When Hf5Sb4 (I4/m) is calculated with r2SCAN+rVV10, the W_ad on Zn(0001) (r²SCAN+rVV10) is 1.23 J/m^2.

When zirconium tin carbide MAX phase (P63/mmc, #194) is calculated with r2SCAN+rVV10, the W_ad on Zn(0001) (r²SCAN+rVV10) is 3.01 J/m^2 and the wetting ratio with the zinc (0001) surface calculated using r2SCAN with the rVV10 van der Waals correction is 2.533.

We ran r2SCAN+rVV10 on Hf5N4 (I4/m) (partner: Zn(0001), face: (0 0 1)) and found that its W_ad on Zn(0001) (r²SCAN+rVV10) is 1.83 J/m^2, its wetting ratio with the zinc (0001) surface calculated using r2SCAN with the rVV10 van der Waals correction is 1.54 and its interface energy with Zn(0001) (r2SCAN+rVV10) is 0.68 J/m^2.

We ran r2SCAN+rVV10 on Ti6Ga2H (P-3m1) (partner: Zn(0001), face: (0 0 1)) and found that its W_ad on Zn(0001) (r²SCAN+rVV10) is 2.61 J/m^2 and its wetting ratio with the zinc (0001) surface calculated using r2SCAN with the rVV10 van der Waals correction is 2.196.

We ran r2SCAN+rVV10 on Hf4N3 (R-3m, #166) (partner: Zn(0001)) and found that its W_ad on Zn(0001) (r²SCAN+rVV10) is 1.96 J/m^2, its wetting ratio with the zinc (0001) surface calculated using r2SCAN with the rVV10 van der Waals correction is 1.649 and its interface energy with Zn(0001) (r2SCAN+rVV10) is 0.70 J/m^2.

We ran r2SCAN+rVV10 on Cu6InGe (Pmm2, #25) and found that its W_ad on Zn(0001) (r²SCAN+rVV10) is 2.07 J/m^2 and its wetting ratio with the zinc (0001) surface calculated using r2SCAN with the rVV10 van der Waals correction is 1.736.